Simulation summary

GaAl₃PAs₃ [No. 156]; PET-OMat-S+D3(BJ) (machine-learned potential); E_form -0.41 eV atom⁻¹